Calculated properties

Cu₃MoSe₄ in P4̄3m, no. 215
functional: r²SCAN+rVV10
E_f: -0.32 eV atom⁻¹

LiCu3Si in Cmcm
functional: r2SCAN meta-GGA
E_f: -0.15 eV atom⁻¹

PbGa₂Br₄ in Cmmm, no. 65
functional: r²SCAN+rVV10
E_f: -0.69 eV atom⁻¹

K₃OCl in Pnma, no. 62
functional: r2SCAN meta-GGA
E_f: -1.58 eV atom⁻¹

zircon-type gadolinium orthovanadate
functional: r²SCAN+U
E_f: -3.18 eV atom⁻¹

Mn₂CuB₂ in P4/mbm, no. 127
functional: r2SCAN meta-GGA
E_f: -0.21 eV atom⁻¹

Cs₂Bi₂O₅ in P1, no. 1
functional: r²SCAN+rVV10
E_f: -1.38 eV atom⁻¹

Rb2LiTlF6 in Fm-3m
functional: r2SCAN meta-GGA
E_f: -2.69 eV atom⁻¹